rev-vdW-DF2 run on OH-terminated α-cristobalite SiO2(101) with 4.9 single Si-OH groups per nm², band of the O-H stretch of hydrogen-bonded OH bonded to Si (one mode per cell) at the reacting site after the step O-H* + Ir(EtCp)(cod) → O-Ir(cod)* + EtCpH (cod = 1,5-cyclooctadiene), in-plane cell area of 1.6 nm² (remark: the product may have lower forms) finished: d_avg of the bonds involved in the stretching mode = 0.990 angstrom
GGA-PBEsol run on Si(100)-(2×1), with one H on each dimer atom, band of the C-C stretch of CH bonded to two C (mixed with the bend of CH bonded to two C; the 3rd highest in wavenumber of 3 such; one mode per cell) at the reacting site after the step Si-H* + CoCp2 → Si-C5H5* + CoH(C5H5), 1.2 nm² cell (remark: the product may have lower forms) finished: d_avg of the bonds involved in the stretching mode = 1.450 angstrom